Computed values

PBE gives tetragonal Ru2TaTi (P4/mmm) (+0.5% biaxial strain in the (001) plane) (remark: doubtful: the average over energy may be far from the value at the Fermi level itself, and can even change the other way) a density of states N(E) averaged over approximately E_F ± 0.2 eV of 0.816 states/eV per atom.
PBE+D3 gives trigonal Ga4PbTe7 (P-3m1) (-4.5% biaxial strain in the (0001) plane) a density of states N(E) averaged over approximately E_F ± 0.4 eV of 0.426 states/eV per atom.
PBEsol gives MgZnSc4O8 (F-43m) a static relative permittivity of 16.
PBEsol gives ErRh3C (Pm-3m) a volume per atom of 14 Å^3/atom.
PW91 gives Hg5S3Se2 (R3m) (-1% biaxial strain in the (0001) plane) a volume per atom of 28 Å^3/atom.
MS2 predicts that tetragonal BiGa2Se4 (P4/nnc) (remark: doubtful) has a CBM effective mass of 0.35 m₀.
PBEsol predicts that alpha-cristobalite SiO2 (P41212) has a computed E_g of 5.9 eV. In the lab, SiO2 (phase not stated) shows a band gap of 9.0 eV (300 K).
PBEsol gives rhombohedral ordered In0.2Al0.8P0.4As0.6 (R3m) (-1% uniaxial strain along [0001]) a mean lateral strain ε_lat of 0.227 %.
PBE gives cubic CoFeMn2 (F-43m) a mass per unit volume of 8.172 g/cm3, an average nearest-neighbor distance ⟨d_NN⟩ of 2.457 Å, a cell length a of 5.673 Å and an average nearest-neighbor distance at the 8-coordinate Mn site of 2.457 Å.
r2SCAN predicts that a sheet of FeH2O2 (+0.5% biaxial strain in its plane) has an IP of 1.3 eV.
PBE predicts that ZrTiO4 (Cmmm) has a volume per atom of 12 Å^3/atom.
PBE+U predicts that triclinic CoO7Y4 (P-1) has a highest spin moment of any atom of 2.580 μB.
PBEsol gives rhombohedral ordered Na0.5K0.5NbO3 (R3) (at 2 GPa) a cell length a of 5.581 Å, a c-axis lattice parameter of 13.74 Å, a mass per unit volume of 4.620 g/cm3, an average nearest-neighbor distance ⟨d_NN⟩ of 2.049 Å and an average nearest-neighbor distance at the 6-coordinate K site of 2.715 Å. In experiments on Na0.5K0.5NbO3 (alloy, monoclinic perovskite) at ambient pressure, the density is 4.54 g/cm³ (ceramic, X-ray density, X-ray diffraction).
Stillinger-Weber (force field) gives Hg2SSe (P3m1) (+1% biaxial strain in the (0001) plane) a volume per atom of 27 Å^3/atom.
rVV10 gives AgNO2 (Imm2) (remark: without LO-TO splitting) a top zone-centre optical mode of 1233 1/cm.
PET-MAD-S 1.6 (machine-learned potential) predicts that Si5C3Ge2 (P3m1) has an elastic stiffness constant C11 of 222.0 GPa, an elastic stiffness constant C12 of 73.41 GPa, an elastic stiffness constant C13 of 68.32 GPa, an elastic stiffness constant C33 of 234.4 GPa and an elastic stiffness constant C44 of -37.64 GPa.
PBE+D3(BJ) predicts that trigonal S4TaW (P-3m1) has a volume per atom of 18 Å^3/atom.
PBEsol gives orthorhombic Au3Sb (Pmmn) a density of states N(E) averaged over approximately E_F ± 0.2 eV of 0.328 states/eV per atom and a relative total energy (Pmm2 phase taken as zero) of -29.95 meV per atom.
PBE gives a sheet of Bi2GeTe4 a computed direct band gap of 1.212 eV.
r²SCAN+rVV10 predicts that hexagonal AsBr2PbSc (P-6m2) has a computed E_g of 1.3 eV.
LDA predicts that HgGeSbBi (R3m) has a volume per atom of 32 Å^3/atom.
PBEsol gives hcp Co (+1.6% biaxial strain in the (0001) plane) a cell length a of 2.494 Å, a c-axis lattice parameter of 3.938 Å, a mass per unit volume of 9.229 g/cm3, an average nearest-neighbor distance ⟨d_NN⟩ of 2.439 Å, a minimum first-shell distance around Co of 2.439 Å and a first-shell Co bond distance (max.) of 2.494 Å. As measured, unstrained Co (P63/mmc) has a = 2.51, c = 4.09 Å. As measured, unstrained Co (α, hcp, P63/mmc) has a density of 8.9 g/cm³ (293 K).
r2SCAN predicts that RbCdSb (P4/nmm) (-1.2% biaxial strain in the (001) plane) has a frequency of the lowest Γ-point optical mode (negative values denote imaginary frequencies) of 29.44 1/cm.
PBE gives orthorhombic ordered TaSi0.75Ge0.25 (Cmmm) a density of states N(E) averaged over approximately E_F ± 0.2 eV of 0.410 states/eV per atom.